With DFT (PBEsol), we obtain for Cd4SnSiO8 (space group C2/m) an energy of mixing from Cd2SnO4 and Cd2SiO4 in the Imma structure of 19.02 meV/atom.